Computed values

tetragonal O3PbTi, magnesium on the lead site, dopant-favourable growth limit, (Δμ_Mg, Δμ_Pb) = (-5.08, -1.59) eV with respect to the elements
functional: r2SCAN with HSE06 band edges
remark: not checked against measurements
formation energy E_f of the defect with charge 0 for a Fermi level at the top of the valence band: 1.20 eV
ΔH_f (E_F = E_VBM + E_g/2): 1.20 eV

cubic AsB (F-43m), lanthanum on the boron site, dopant-favourable growth limit, (Δμ_La, Δμ_B) = (-3.68, -0.24) eV with respect to the elements
functional: r2SCAN with HSE06 band edges
remark: not converged with the cell's size; not checked against measurements
formation energy E_f of the defect with charge +2 for a Fermi level at the top of the valence band: 8.49 eV
formation energy E_f of the defect with charge +1 for a Fermi level at the top of the valence band: 8.26 eV
formation energy E_f of the defect with charge 0 for a Fermi level at the top of the valence band: 8.69 eV
ΔH_f (E_F = E_VBM + E_g/2): 8.69 eV

3C-CSi, titanium on the silicon site, dopant-favourable growth limit, (Δμ_Ti, Δμ_Si) = (-1.97, -0.59) eV with respect to the elements
functional: r2SCAN with HSE06 band edges
remark: the defect may not keep this charge in a larger cell; not checked against measurements
formation energy E_f of the defect with charge -1 for a Fermi level at the top of the valence band: 5.37 eV

zinc-blende GeSi (F-43m), I on Ge's site, in the growth that favours it most, with chemical potentials relative to the elements of -1.06 eV for I and 0 eV for Ge
functional: r2SCAN with HSE06 band edges
remark: an unsure finite-size correction; not checked against measurements
formation energy E_f of the defect with charge +3 for a Fermi level at the top of the valence band: 4.41 eV

rutile O2Ti, molybdenum on the titanium site, dopant-favourable growth limit, (Δμ_Mo, Δμ_Ti) = (0, -3.62) eV with respect to the elements
functional: r2SCAN with HSE06 band edges
remark: not checked against measurements
formation energy E_f of the defect with charge +2 for a Fermi level at the top of the valence band: -4.31 eV
formation energy E_f of the defect with charge +1 for a Fermi level at the top of the valence band: -2.06 eV
formation energy E_f of the defect with charge 0 for a Fermi level at the top of the valence band: 0.46 eV
formation energy E_f of the defect with charge -1 for a Fermi level at the top of the valence band: 3.11 eV
ΔH_f (E_F = E_VBM + E_g/2): -0.93 eV

ferroelectric LiNbO3, silicon interstitial, at the chemical-potential limit giving the lowest formation energy, Δμ(Si) = -1.95 eV (elemental reference)
functional: r2SCAN with HSE06 band edges
remark: a lower state may be missing; the guest may have taken a host atom's site; not checked against measurements
formation energy E_f of the defect with charge +4 for a Fermi level at the top of the valence band: -13.15 eV
ΔH_f (E_F = E_VBM + E_g/2): -3.09 eV

molybdenite (MoS2) (P6_3/mmc), silver interstitial, at the chemical-potential limit giving the lowest formation energy, Δμ(Ag) = 0 eV (elemental reference)
functional: r2SCAN+rVV10 with HSE06 band edges
remark: a lower state may be missing; not checked against measurements
formation energy E_f of the defect with charge +1 for a Fermi level at the top of the valence band: 1.04 eV
ΔH_f (E_F = E_VBM + E_g/2): 1.78 eV

O2Zr (P4_2/nmc), iridium on the zirconium site, atoms exchanged with reservoirs of the pure elements
functional: HSE06 hybrid DFT
remark: a hybrid suits this metal reservoir poorly; not checked against measurements
formation energy E_f of the defect with charge -1 for a Fermi level at the top of the valence band: 13.47 eV
formation energy E_f of the defect with charge -3 for a Fermi level at the top of the valence band: 20.87 eV

β-N4Si3, arsenic on the silicon site, dopant-favourable growth limit, (Δμ_As, Δμ_Si) = (0, -1.6) eV with respect to the elements
functional: r2SCAN with HSE06 band edges
remark: an unsure finite-size correction; not checked against measurements
formation energy E_f of the defect with charge -3 for a Fermi level at the top of the valence band: 17.33 eV

HfO4Zr (Cmmm), gold on the zirconium site, dopant-favourable growth limit, (Δμ_Au, Δμ_Zr) = (0, -9.04) eV with respect to the elements
functional: r2SCAN with HSE06 band edges
remark: the host itself is unstable; the chemical potentials are unsure; not checked against measurements
formation energy E_f of the defect with charge +1 for a Fermi level at the top of the valence band: 1.50 eV
formation energy E_f of the defect with charge 0 for a Fermi level at the top of the valence band: 3.31 eV
formation energy E_f of the defect with charge -1 for a Fermi level at the top of the valence band: 5.19 eV
formation energy E_f of the defect with charge -2 for a Fermi level at the top of the valence band: 7.98 eV
formation energy E_f of the defect with charge -3 for a Fermi level at the top of the valence band: 11.26 eV
ΔH_f (E_F = E_VBM + E_g/2): 2.54 eV

wurtzite GaN, silver on the gallium site, dopant-favourable growth limit, (Δμ_Ag, Δμ_Ga) = (0, -0.27) eV with respect to the elements
functional: r2SCAN with HSE06 band edges + a polaron self-interaction correction
remark: not checked against measurements
formation energy E_f of the defect with charge -1 for a Fermi level at the top of the valence band: 7.22 eV
ΔH_f (E_F = E_VBM + E_g/2): 5.62 eV

inverse spinel O4SnZn2 (P4_122), lead on the zinc site, Wyckoff 4c, CN = 4 (O), d_avg = 1.99 Å, growth conditions minimizing the formation energy, with μ_Pb − μ_Pb(element) = -1.48 eV and μ_Zn − μ_Zn(element) = -2.18 eV
functional: r2SCAN with HSE06 band edges
remark: not checked against measurements
formation energy E_f of the defect with charge +2 for a Fermi level at the top of the valence band: -2.25 eV
formation energy E_f of the defect with charge +1 for a Fermi level at the top of the valence band: -0.75 eV
formation energy E_f of the defect with charge 0 for a Fermi level at the top of the valence band: 1.20 eV
ΔH_f (E_F = E_VBM + E_g/2): 0.89 eV

B-O5Ta2, silver on the tantalum site, dopant-favourable growth limit, (Δμ_Ag, Δμ_Ta) = (0, -8.07) eV with respect to the elements
functional: r2SCAN with HSE06 band edges
remark: not checked against measurements
formation energy E_f of the defect with charge -3 for a Fermi level at the top of the valence band: 10.78 eV
formation energy E_f of the defect with charge -4 for a Fermi level at the top of the valence band: 13.78 eV
ΔH_f (E_F = E_VBM + E_g/2): 3.67 eV

diamond-cubic Ge, chlorine interstitial, at the chemical-potential limit giving the lowest formation energy, Δμ(Cl) = -1.37 eV (elemental reference)
functional: r2SCAN with HSE06 band edges + a hydrogenic model with r2SCAN's band mass
remark: an unsure finite-size correction; a lower state may be missing; not checked against measurements
formation energy E_f of the defect with charge 0 for a Fermi level at the top of the valence band: 3.65 eV

GaInO4Zn (R3m), gold interstitial, at the chemical-potential limit giving the lowest formation energy, Δμ(Au) = 0 eV (elemental reference)
functional: r2SCAN with HSE06 band edges
remark: a lower state may be missing; the guest may have taken a host atom's site; an unsure finite-size correction; not checked against measurements
formation energy E_f of the defect with charge +3 for a Fermi level at the top of the valence band: -0.28 eV